Computed values

formula  space group  case  theory  remark  common logarithm of the equilibrium pair formation constant at 100 °C (pairs over the product of unbound solutes, each normalised per host atom, at infinite dilution)  common logarithm of the equilibrium pair formation constant at 400 °C (pairs over the product of unbound solutes, each normalised per host atom, at infinite dilution)
Al  Fm-3m  Ti-B pair (Ti on Al's site and interstitial B), 108-site supercell  RPBE on rescaled r2SCAN geometries  not checked against measurements; takes r2SCAN's k-mesh correction, which is too large for this functional; the interaction reaches far, so further shells and periodic images may matter; only an order of magnitude, with no vibrational entropy  3.9  2.6
Cu  No. 225  Ti_Cu-B_i pair, 108-site supercell  RPBE on rescaled r2SCAN geometries  not checked against measurements; the lone B has another site of nearly the same energy; only an order of magnitude, with no vibrational entropy  4.3  2.9